First-principles data

crystal  space group  method  ΔH_f [eV/atom]  expt.
monoclinic TlPrP₂S₇  P2₁/c, monoclinic  r2SCAN+rVV10  -0.90  -
VCr2B6  P6/mmm  r2SCAN  -0.49  -
monoclinic Cs₂Ce₂ZrSe₆  C2/m, monoclinic  r2SCAN+rVV10  -1.89  -
tetragonal Ra₂ZnN₂  I4/mmm, tetragonal  r2SCAN  -0.45  -
monoclinic Cu₂Ga₃  C2/c, monoclinic  r2SCAN  -0.05  -
trigonal V₆CrAl₂  P3̄m1, trigonal  r2SCAN  -0.09  -
orthorhombic Mg₆Zn₆In  Immm, orthorhombic  r2SCAN  -0.05  -
Pd7SnSb2  I4/mmm  r2SCAN  -0.44  -
monoclinic Y₅Co₄  C2/m, monoclinic  r2SCAN  -0.04  -
Sr5MnFe4O10  Cmmm  r2SCAN+U  -2.33  -
orthorhombic RbBBr₃  Pnnm, orthorhombic  r2SCAN+rVV10  -1.15  -
trigonal Ba₃Se₂S  P3̄m1, trigonal  r2SCAN+rVV10  -2.41  -
orthorhombic ScCo₅Ga₇  Imm2, orthorhombic  r2SCAN  -0.27  -
hexagonal Ca₅InAl₅  P6̄m2, hexagonal  r2SCAN  -0.37  -
monoclinic Sr₂ZrVO₆  P2₁/c, monoclinic  r2SCAN+U  -3.29  -
GaC4N2H4Cl3  C2/c  r2SCAN+rVV10  -0.43  -
hexagonal Sr₂Rh₃Sb  P6₃/mmc, hexagonal  r2SCAN  -0.51  -
tetragonal LaRhPdSnSb  P4/nmm, tetragonal  r2SCAN  -0.92  -
monoclinic Ba₂Al₂Ge₃  C2/m, monoclinic  r2SCAN  -0.53  -
Y4In2O  P21/m  r2SCAN  -1.30  -
Sr3Ag5In6  Pmmn  r2SCAN  -0.37  -
rhombohedral Pd₂Zn₃  R3̄m, rhombohedral  r2SCAN  -0.47  -
monoclinic C₁₂H₆Cl₄  C2/c, monoclinic  r2SCAN+rVV10  -0.05  -
trigonal LaRh₂O₆  P3̄1m, trigonal  r2SCAN  -1.64  -
tetragonal Sc₂CrAlC  P4/mmm, tetragonal  r2SCAN  -0.47  -
hexagonal Sr₇Ca  P6̄m2, hexagonal  r2SCAN  -0.03  -
rhombohedral CaY₃Al₈  R3m, rhombohedral  r2SCAN  -0.52  -
monoclinic K₂WCl₆  C2/m, monoclinic  r2SCAN+U+rVV10  -1.65  K2WCl6 (Fm-3m): formation enthalpy -1380 kJ/mol (single crystal, 298 K)
Y4PdCu2Zn  R-3m  r2SCAN  -0.43  -
ZnGa3  P4/mmm  r2SCAN  0.12  -
monoclinic Fe₂P₂O₇  C2/m, monoclinic  r2SCAN+U  -2.15  -
tetragonal Ca₄MgGa₃  P4/mmm, tetragonal  r2SCAN  -0.38  -